First-principles data

Compound, Space group, System, Theory, Remark, Result
monoclinic Hf₅Ga₂C₃, C2/m, "neutral Va(C) defect (site 1 of 2), 30-atom supercell, referenced to the pure elements", r2SCAN meta-GGA, -, formation energy 3.66 eV
tetragonal Tl₅Br₄I (110) surface, I4/mmm, slab thickness = 10.0 Å, DFT (PBEsol), -, surface energy γ 0.08 J m⁻²
monoclinic In₂Al₃P₂As₃, Cm, "Te(P) defect (next to 4 Al), 1-in-6 replacement", AM05, -, computed widest gap in the density of states around EF 0.597 eV; computed E_LUMO − E_HOMO 0.000 eV
monoclinic Pb₄CdTeSSe₃, Pm, -, PET-OMat-S (machine-learned potential), -, Γ-point frequency of the computational cell's topmost phonon branch 198.4 cm-1; ΔE_mix vs. R3m Pb₄CdS₂Se₃ and R3m Pb₄CdTe₂Se₃ 6.045 meV/atom
tetragonal In₄AlSb₅, I4̄m2, -, HSE06 hybrid DFT, -, E_form -0.23 eV atom⁻¹
cubic U₃Pd₃Sb₄, I4̄3d, "Bi(Sb) defect, 1-in-16 replacement", DFT (PBEsol), -, cell spin magnetic moment 24 μB; largest single-site spin moment (m_max) 1.934 μB
monoclinic Ge₅Te₆ (110) surface, C2/m, slab thickness = 11.6 Å, DFT (PBEsol), -, surface energy γ 0.26 J m⁻²
TaV5, P2/m, -, HSE06 hybrid DFT, doubtful: it relaxed to a cell whose proportions differ from the given one's by over 8%, atomic volume 14.0 Å3/atom
Sc5In2Al, I4/mmm, -, r2SCAN meta-GGA, -, "near-Fermi-level density of states (DOS, window half-width ≈ 0.4 eV) 1.082 states/eV per atom"
LaIr, P63/mmc, -, r2SCAN meta-GGA, -, atomic volume 25.1 Å3/atom
trigonal In₅Ga₃Te₄Se₄, P3m1, "P(Se) defect (site 2 of 4), 1-in-12 replacement", r²SCAN+D3(BJ)-ATM, "doubtful: the moment doesn't fit the electron count, so bands are partly filled on this k-mesh", cell spin magnetic moment 0.556 μB; largest single-site spin moment (m_max) 0.138 μB
rhombohedral Hf₃VFe₈, R3m, "neutral vanadium-on-Hf antisite (next to 12 Fe and 4 Hf), supercell size: 36 atoms", r2SCAN meta-GGA, doubtful, "near-Fermi-level density of states (DOS, window half-width ≈ 0.4 eV) 0.714 states/eV per atom; spin polarization near EF -32.58 %; cell spin magnetic moment 40.77 μB; largest single-site spin moment (m_max) 2.521 μB"
orthorhombic Y₄PtCu₃, Pmm2, -, r²SCAN+rVV10, -, "near-Fermi-level density of states (DOS, window half-width ≈ 0.4 eV) 0.703 states/eV per atom"
EuZn2SiGe, Cmcm, -, r2SCAN meta-GGA, -, "near-Fermi-level density of states (DOS, window half-width ≈ 0.4 eV) 0.500 states/eV per atom; spin polarization near EF 55.56 %; largest single-site spin moment (m_max) 6.494 μB"
tetragonal Pu₂Pt₂In, P4/mbm, -, WC, not the ground state, "near-Fermi-level density of states (DOS, window half-width ≈ 0.2 eV) 3.052 states/eV per atom; spin polarization near EF 80.70 %; largest single-site spin moment (m_max) 4.819 μB"
orthorhombic HfZr₃N₂ (010) surface, Amm2, slab thickness = 7.6 Å, HSE06 hybrid DFT, doubtful: it includes the strain energy of another functional's geometry, surface energy γ 2.23 J m⁻²